Simulation summary

NH2 + O → NH + OH reaction with all species adsorbed on Ir(100) / harmonic transition-state theory on RPBE//rev-vdW-DF2 (remark: a lower minimum lies just before the saddle) / log10 of the forward reaction rate per site in s⁻¹ at unit coverages and 200 °C: 9.7 / log10 of the forward reaction rate per site in s⁻¹ at unit coverages and 300 °C: 10.2 / log10 of the forward reaction rate per site in s⁻¹ at unit coverages and 400 °C: 10.6
elementary step CH3CH2I(ad) → CH3CHI(ad) + H(ad) on acac-modified Ru(0001) (ligand density 2.5 nm⁻²), 1.59 nm² cell, acac: acetylacetonate / harmonic transition-state theory on RPBE//rev-vdW-DF2 (remark: the barrier may be too high, as the path starts above the reactants' lowest state; the reactant is unbound in this method, so this means little) / log10 of the forward rate constant in s⁻¹ at 200 °C: 5.3 / log10 of the forward rate constant in s⁻¹ at 300 °C: 6.5 / log10 of the forward rate constant in s⁻¹ at 400 °C: 7.4